DFT results

the Boltzmann equation for a metal (on r2SCAN's electron-phonon coupling, with PBEsol's spin-orbit correction) gives AcAl3Pt (I4mm) an electron mean free path λ at 300 K (r2SCAN, with any SOC correction) of 6.8 nm, a phonon-limited electrical resistivity at 300 K (r2SCAN, including any spin-orbit correction) of 25.99 μΩ·cm, a r2SCAN square-wire resistivity ρ (w = 8 nm, T = 300 K, any SOC correction included) of 40.8 μΩ·cm, a Drude momentum relaxation time of electrons at 300 K in r2SCAN, with any spin-orbit coupling correction included of 9.9 fs, a resistivity anisotropy ρ_max/ρ_min of 1.48 and an electron-phonon resistivity at 300 K along the direction of highest conductivity of 23.18 μΩ·cm.
the Boltzmann equation for a metal (on r2SCAN's electron-phonon coupling, with PBEsol's spin-orbit correction) predicts that ordered Hf0.5Ti0.5N (P4/mmm) has an electron mean free path λ at 300 K (r2SCAN, with any SOC correction) of 3.0 nm, an intrinsic (phonon-limited) resistivity ρ at 300 K of 23.46 μΩ·cm, a r2SCAN square-wire resistivity ρ (w = 8 nm, T = 300 K, any SOC correction included) of 25.1 μΩ·cm, a Drude momentum relaxation time of electrons at 300 K in r2SCAN, with any spin-orbit coupling correction included of 3.4 fs, a ratio of worst-direction to best-direction resistivity in r2SCAN, after any SOC correction of 1.24 and a minimum over directions of the phonon-limited resistivity ρ at 300 K (r2SCAN, with SOC correction if any) of 20.45 μΩ·cm.
phonons alone in r2SCAN, at 300 K predicts that CaY (R-3m) has an electron mean free path λ at 300 K (r2SCAN, with any SOC correction) of 4.4 nm and a phonon-limited electrical resistivity at 300 K (r2SCAN, including any spin-orbit correction) of 96.24 μΩ·cm.
phonons alone in r2SCAN, at 300 K gives gallium (C2/c) (remark: relaxed again into space group Cmcm) an electron mean free path λ at 300 K (r2SCAN, with any SOC correction) of 8.0 nm and a phonon-limited electrical resistivity at 300 K (r2SCAN, including any spin-orbit correction) of 9.76 μΩ·cm.
the Boltzmann equation for a metal (on r2SCAN's electron-phonon coupling, with PBEsol's spin-orbit correction) predicts that Hf5Sc (P-62m) has an electron mean free path λ at 300 K (r2SCAN, with any SOC correction) of 5.2 nm, an intrinsic (phonon-limited) resistivity ρ at 300 K of 39.19 μΩ·cm, a r2SCAN square-wire resistivity ρ (w = 8 nm, T = 300 K, any SOC correction included) of 56.2 μΩ·cm, a Drude momentum relaxation time of electrons at 300 K in r2SCAN, with any spin-orbit coupling correction included of 11.7 fs, a ratio of worst-direction to best-direction resistivity in r2SCAN, after any SOC correction of 1.14 and a minimum over directions of the phonon-limited resistivity ρ at 300 K (r2SCAN, with SOC correction if any) of 37.54 μΩ·cm.
the Boltzmann equation for a metal (on r2SCAN's electron-phonon coupling, with PBEsol's spin-orbit correction) gives CGaHf3 (Cmcm) an electron mean free path λ at 300 K (r2SCAN, with any SOC correction) of 5.1 nm, a phonon-limited electrical resistivity at 300 K (r2SCAN, including any spin-orbit correction) of 28.92 μΩ·cm, a r2SCAN square-wire resistivity ρ (w = 8 nm, T = 300 K, any SOC correction included) of 20.4 μΩ·cm, a Drude momentum relaxation time of electrons at 300 K in r2SCAN, with any spin-orbit coupling correction included of 9.7 fs, a resistivity anisotropy ρ_max/ρ_min of 3.62 and an electron-phonon resistivity at 300 K along the direction of highest conductivity of 15.37 μΩ·cm.
phonons alone in r2SCAN, at 300 K predicts that Y4InSe3 (I4/mmm) has an electron mean free path λ at 300 K (r2SCAN, with any SOC correction) of 11.3 nm and a phonon-limited electrical resistivity at 300 K (r2SCAN, including any spin-orbit correction) of 30.31 μΩ·cm.
phonons alone in r2SCAN, at 300 K predicts that Zr3GeSi (Cmmm) has an electron mean free path λ at 300 K (r2SCAN, with any SOC correction) of 4.3 nm and a phonon-limited electrical resistivity at 300 K (r2SCAN, including any spin-orbit correction) of 38.81 μΩ·cm.
the Boltzmann equation for a metal (on r2SCAN's electron-phonon coupling, with PBEsol's spin-orbit correction) gives CoPd2Te2 (Ibam) an electron mean free path λ at 300 K (r2SCAN, with any SOC correction) of 12.0 nm, an intrinsic (phonon-limited) resistivity ρ at 300 K of 22.02 μΩ·cm, a r2SCAN square-wire resistivity ρ (w = 8 nm, T = 300 K, any SOC correction included) of 28.4 μΩ·cm, a Drude momentum relaxation time of electrons at 300 K in r2SCAN, with any spin-orbit coupling correction included of 22.7 fs, a ratio of worst-direction to best-direction resistivity in r2SCAN, after any SOC correction of 1.50 and a minimum over directions of the phonon-limited resistivity ρ at 300 K (r2SCAN, with SOC correction if any) of 17.33 μΩ·cm.
the Boltzmann equation for a metal (on r2SCAN's electron-phonon coupling, with PBEsol's spin-orbit correction) gives GeLa4Te3 (Cmmm) an electron mean free path λ at 300 K (r2SCAN, with any SOC correction) of 7.9 nm, an intrinsic (phonon-limited) resistivity ρ at 300 K of 37.06 μΩ·cm, a r2SCAN square-wire resistivity ρ (w = 8 nm, T = 300 K, any SOC correction included) of 58.2 μΩ·cm, a Drude momentum relaxation time of electrons at 300 K in r2SCAN, with any spin-orbit coupling correction included of 14.0 fs, a ratio of worst-direction to best-direction resistivity in r2SCAN, after any SOC correction of 1.06 and a minimum over directions of the phonon-limited resistivity ρ at 300 K (r2SCAN, with SOC correction if any) of 35.97 μΩ·cm.
the Boltzmann equation for a metal (on r2SCAN's electron-phonon coupling, with PBEsol's spin-orbit correction) predicts that IrLaOP (P4/nmm) has an electron mean free path λ at 300 K (r2SCAN, with any SOC correction) of 5.0 nm, a phonon-limited electrical resistivity at 300 K (r2SCAN, including any spin-orbit correction) of 48.03 μΩ·cm, a r2SCAN square-wire resistivity ρ (w = 8 nm, T = 300 K, any SOC correction included) of 43.0 μΩ·cm, a Drude relaxation time at 300 K of 9.8 fs, a ratio of worst-direction to best-direction resistivity in r2SCAN, after any SOC correction of 29.60 and a minimum over directions of the phonon-limited resistivity ρ at 300 K (r2SCAN, with SOC correction if any) of 32.56 μΩ·cm.
phonons alone in r2SCAN, at 300 K gives Cu2InSm (Fm-3m) an electron mean free path λ at 300 K (r2SCAN, with any SOC correction) of 8.4 nm and a phonon-limited electrical resistivity at 300 K (r2SCAN, including any spin-orbit correction) of 20.53 μΩ·cm.
the Boltzmann equation for a metal (on r2SCAN's electron-phonon coupling, with PBEsol's spin-orbit correction) predicts that AlSi3W2 (P4mm) has an electron mean free path λ at 300 K (r2SCAN, with any SOC correction) of 8.2 nm, a phonon-limited electrical resistivity at 300 K (r2SCAN, including any spin-orbit correction) of 23.87 μΩ·cm, a r2SCAN square-wire resistivity ρ (w = 8 nm, T = 300 K, any SOC correction included) of 37.5 μΩ·cm, a Drude momentum relaxation time of electrons at 300 K in r2SCAN, with any spin-orbit coupling correction included of 15.9 fs, a resistivity anisotropy ρ_max/ρ_min of 2.62 and an electron-phonon resistivity at 300 K along the direction of highest conductivity of 18.95 μΩ·cm.
phonons alone in r2SCAN, at 300 K predicts that Sc5ZrN4 (C2/m) has an electron mean free path λ at 300 K (r2SCAN, with any SOC correction) of 7.7 nm and a phonon-limited electrical resistivity at 300 K (r2SCAN, including any spin-orbit correction) of 35.30 μΩ·cm.
the Boltzmann equation for a metal (on r2SCAN's electron-phonon coupling, with PBEsol's spin-orbit correction) gives LaIrSi3 (I4mm) an electron mean free path λ at 300 K (r2SCAN, with any SOC correction) of 8.1 nm, an intrinsic (phonon-limited) resistivity ρ at 300 K of 27.18 μΩ·cm, a r2SCAN square-wire resistivity ρ (w = 8 nm, T = 300 K, any SOC correction included) of 43.1 μΩ·cm, a Drude momentum relaxation time of electrons at 300 K in r2SCAN, with any spin-orbit coupling correction included of 12.0 fs, a ratio of worst-direction to best-direction resistivity in r2SCAN, after any SOC correction of 1.17 and a minimum over directions of the phonon-limited resistivity ρ at 300 K (r2SCAN, with SOC correction if any) of 24.51 μΩ·cm.
phonons alone in r2SCAN, at 300 K predicts that Mn5Si3-type Zr5Si3 (P63/mcm) has an electron mean free path λ at 300 K (r2SCAN, with any SOC correction) of 7.0 nm and an intrinsic (phonon-limited) resistivity ρ at 300 K of 38.57 μΩ·cm.
phonons alone in r2SCAN, at 300 K gives L21 Cu2GaSc an electron mean free path λ at 300 K (r2SCAN, with any SOC correction) of 8.1 nm and a phonon-limited electrical resistivity at 300 K (r2SCAN, including any spin-orbit correction) of 17.49 μΩ·cm.
the Boltzmann equation for a metal (on r2SCAN's electron-phonon coupling, with PBEsol's spin-orbit correction) predicts that ordered Hf0.5Zr0.5N (R-3m) has an electron mean free path λ at 300 K (r2SCAN, with any SOC correction) of 4.3 nm, an intrinsic (phonon-limited) resistivity ρ at 300 K of 19.34 μΩ·cm, a r2SCAN square-wire resistivity ρ (w = 8 nm, T = 300 K, any SOC correction included) of 27.3 μΩ·cm, a Drude momentum relaxation time of electrons at 300 K in r2SCAN, with any spin-orbit coupling correction included of 4.2 fs, a ratio of worst-direction to best-direction resistivity in r2SCAN, after any SOC correction of 1.23 and a minimum over directions of the phonon-limited resistivity ρ at 300 K (r2SCAN, with SOC correction if any) of 18.14 μΩ·cm.
phonons alone in r2SCAN, at 300 K predicts that CuMg2Sc (I4/mmm) has an electron mean free path λ at 300 K (r2SCAN, with any SOC correction) of 6.4 nm and an intrinsic (phonon-limited) resistivity ρ at 300 K of 19.72 μΩ·cm.
the Boltzmann equation for a metal (on r2SCAN's electron-phonon coupling, with PBEsol's spin-orbit correction) gives B33 HfNi (Cmcm) an electron mean free path λ at 300 K (r2SCAN, with any SOC correction) of 5.8 nm, a phonon-limited electrical resistivity at 300 K (r2SCAN, including any spin-orbit correction) of 29.09 μΩ·cm, a r2SCAN square-wire resistivity ρ (w = 8 nm, T = 300 K, any SOC correction included) of 32.9 μΩ·cm, a Drude momentum relaxation time of electrons at 300 K in r2SCAN, with any spin-orbit coupling correction included of 12.0 fs, a ratio of worst-direction to best-direction resistivity in r2SCAN, after any SOC correction of 1.50 and a minimum over directions of the phonon-limited resistivity ρ at 300 K (r2SCAN, with SOC correction if any) of 23.08 μΩ·cm.
the Boltzmann equation for a metal (on r2SCAN's electron-phonon coupling, with PBEsol's spin-orbit correction) predicts that HfN3Y2 (P-3m1) has an electron mean free path λ at 300 K (r2SCAN, with any SOC correction) of 10.7 nm, a phonon-limited electrical resistivity at 300 K (r2SCAN, including any spin-orbit correction) of 15.70 μΩ·cm, a r2SCAN square-wire resistivity ρ (w = 8 nm, T = 300 K, any SOC correction included) of 33.0 μΩ·cm, a Drude momentum relaxation time of electrons at 300 K in r2SCAN, with any spin-orbit coupling correction included of 11.6 fs, a ratio of worst-direction to best-direction resistivity in r2SCAN, after any SOC correction of 1.28 and a minimum over directions of the phonon-limited resistivity ρ at 300 K (r2SCAN, with SOC correction if any) of 14.56 μΩ·cm.
phonons alone in r2SCAN, at 300 K gives AlNZr3 (Cmcm) an electron mean free path λ at 300 K (r2SCAN, with any SOC correction) of 5.1 nm and an intrinsic (phonon-limited) resistivity ρ at 300 K of 31.80 μΩ·cm.
the Boltzmann equation for a metal (on r2SCAN's electron-phonon coupling, with PBEsol's spin-orbit correction) predicts that CTaV2 (Cmcm) has an electron mean free path λ at 300 K (r2SCAN, with any SOC correction) of 10.4 nm, a phonon-limited electrical resistivity at 300 K (r2SCAN, including any spin-orbit correction) of 15.22 μΩ·cm, a r2SCAN square-wire resistivity ρ (w = 8 nm, T = 300 K, any SOC correction included) of 35.0 μΩ·cm, a Drude relaxation time at 300 K of 21.1 fs, a ratio of worst-direction to best-direction resistivity in r2SCAN, after any SOC correction of 1.05 and a minimum over directions of the phonon-limited resistivity ρ at 300 K (r2SCAN, with SOC correction if any) of 14.83 μΩ·cm.
the Boltzmann equation for a metal (on r2SCAN's electron-phonon coupling, with PBEsol's spin-orbit correction) gives C2SiTa3 (P6_3/mmc) an electron mean free path λ at 300 K (r2SCAN, with any SOC correction) of 2.5 nm, a phonon-limited electrical resistivity at 300 K (r2SCAN, including any spin-orbit correction) of 55.11 μΩ·cm, a r2SCAN square-wire resistivity ρ (w = 8 nm, T = 300 K, any SOC correction included) of 55.9 μΩ·cm, a Drude relaxation time at 300 K of 4.19 fs, a ratio of worst-direction to best-direction resistivity in r2SCAN, after any SOC correction of 1.15 and a minimum over directions of the phonon-limited resistivity ρ at 300 K (r2SCAN, with SOC correction if any) of 50.26 μΩ·cm.
the Boltzmann equation for a metal (on r2SCAN's electron-phonon coupling, with PBEsol's spin-orbit correction) gives rock-salt yttrium antimonide an electron mean free path λ at 300 K (r2SCAN, with any SOC correction) of 28.1 nm, a phonon-limited electrical resistivity at 300 K (r2SCAN, including any spin-orbit correction) of 27.79 μΩ·cm, a r2SCAN square-wire resistivity ρ (w = 8 nm, T = 300 K, any SOC correction included) of 104.6 μΩ·cm, a Drude momentum relaxation time of electrons at 300 K in r2SCAN, with any spin-orbit coupling correction included of 41.8 fs, a ratio of worst-direction to best-direction resistivity in r2SCAN, after any SOC correction of 1.00 and a minimum over directions of the phonon-limited resistivity ρ at 300 K (r2SCAN, with SOC correction if any) of 27.79 μΩ·cm.
the Boltzmann equation for a metal (on r2SCAN's electron-phonon coupling, with PBEsol's spin-orbit correction) predicts that Au2Sb2Sr (P2_1/m) has an electron mean free path λ at 300 K (r2SCAN, with any SOC correction) of 4.6 nm, a phonon-limited electrical resistivity at 300 K (r2SCAN, including any spin-orbit correction) of 63.97 μΩ·cm, a r2SCAN square-wire resistivity ρ (w = 8 nm, T = 300 K, any SOC correction included) of 72.2 μΩ·cm, a Drude momentum relaxation time of electrons at 300 K in r2SCAN, with any spin-orbit coupling correction included of 6.1 fs, a resistivity anisotropy ρ_max/ρ_min of 5.20 and an electron-phonon resistivity at 300 K along the direction of highest conductivity of 45.95 μΩ·cm.
the Boltzmann equation for a metal (on r2SCAN's electron-phonon coupling, with PBEsol's spin-orbit correction) predicts that Pd3Te2 (Cmcm) has an electron mean free path λ at 300 K (r2SCAN, with any SOC correction) of 3.4 nm, a phonon-limited electrical resistivity at 300 K (r2SCAN, including any spin-orbit correction) of 44.97 μΩ·cm, a r2SCAN square-wire resistivity ρ (w = 8 nm, T = 300 K, any SOC correction included) of 44.3 μΩ·cm, a Drude relaxation time at 300 K of 5.39 fs, a ratio of worst-direction to best-direction resistivity in r2SCAN, after any SOC correction of 2.37 and a minimum over directions of the phonon-limited resistivity ρ at 300 K (r2SCAN, with SOC correction if any) of 34.30 μΩ·cm.
phonons alone in r2SCAN, at 300 K predicts that Ag2Sr3 (R-3) has an electron mean free path λ at 300 K (r2SCAN, with any SOC correction) of 7.8 nm and an intrinsic (phonon-limited) resistivity ρ at 300 K of 41.70 μΩ·cm.
the Boltzmann equation for a metal (on r2SCAN's electron-phonon coupling, with PBEsol's spin-orbit correction) gives Be4NaPt5 (P4/mmm) an electron mean free path λ at 300 K (r2SCAN, with any SOC correction) of 19.6 nm, a phonon-limited electrical resistivity at 300 K (r2SCAN, including any spin-orbit correction) of 7.46 μΩ·cm, a r2SCAN square-wire resistivity ρ (w = 8 nm, T = 300 K, any SOC correction included) of 18.0 μΩ·cm, a Drude momentum relaxation time of electrons at 300 K in r2SCAN, with any spin-orbit coupling correction included of 20.1 fs, a resistivity anisotropy ρ_max/ρ_min of 3.58 and an electron-phonon resistivity at 300 K along the direction of highest conductivity of 5.67 μΩ·cm.
phonons alone in r2SCAN, at 300 K gives Al5NbTi2 (I4/mmm) an electron mean free path λ at 300 K (r2SCAN, with any SOC correction) of 4.8 nm and an intrinsic (phonon-limited) resistivity ρ at 300 K of 32.64 μΩ·cm.
the Boltzmann equation for a metal (on r2SCAN's electron-phonon coupling, with PBEsol's spin-orbit correction) gives Y2C2Te (C2/c) an electron mean free path λ at 300 K (r2SCAN, with any SOC correction) of 4.3 nm, an intrinsic (phonon-limited) resistivity ρ at 300 K of 192.82 μΩ·cm, a r2SCAN square-wire resistivity ρ (w = 8 nm, T = 300 K, any SOC correction included) of 185.5 μΩ·cm, a Drude momentum relaxation time of electrons at 300 K in r2SCAN, with any spin-orbit coupling correction included of 8.1 fs, a ratio of worst-direction to best-direction resistivity in r2SCAN, after any SOC correction of 4.06 and a minimum over directions of the phonon-limited resistivity ρ at 300 K (r2SCAN, with SOC correction if any) of 140.57 μΩ·cm.
phonons alone in r2SCAN, at 300 K gives GeNi2Sr (P6_3/mmc) an electron mean free path λ at 300 K (r2SCAN, with any SOC correction) of 9.7 nm and an intrinsic (phonon-limited) resistivity ρ at 300 K of 11.50 μΩ·cm.